Calculated properties

When the XA-type Fe2CoSi(110) surface (3.9 Å thick film) is calculated with r2SCAN+rVV10, the γ_surf is 2.54 J/m2.
When the PbSnSSe(010) surface [Cm] (4.2 Å thick film) is calculated with PBEsol, the γ_surf is 0.28 J/m2.
When the point defect V_Cu[0] in Ca2MgCu2 [P-3m1] (30 atoms per supercell) is calculated with PBEsol, the average DOS within approximately ±0.4 eV of the Fermi level is 0.672 states/eV per atom.
When TiNb2Si2 [P4/mbm] is calculated with r2SCAN, the formation energy per atom is -0.82 eV atom⁻¹.
When the SrPtGe(001) surface [P213] (9.9 Å thick film) is calculated with HISS, the average DOS within approximately ±0.2 eV of the Fermi level is 0.313 states/eV per atom.
When the HfIr5Al4(110) surface [P4/mmm] (6.3 Å thick film) is calculated with PET-OMat-S (machine-learned potential), the γ_surf is 2.05 J/m2.
We ran MGGAC on the point defect In_Mn in MnV2O4 [I41/amd] (1-in-4 replacement) (remark: not the ground state) and found that its average DOS within approximately ±0.4 eV of the Fermi level is 0.322 states/eV per atom, its spin polarization near E_F is 100 %, its total spin moment m_s of the cell is 32.01 Bohr magnetons and its largest local magnetic moment (spin contribution) is 4.483 Bohr magnetons.
We ran HSE06+D3(BJ) on a 2D sheet of NbSn2S4Se2 [C2/m] (1 ML) and found that its calculated E_g is 0.00 eV.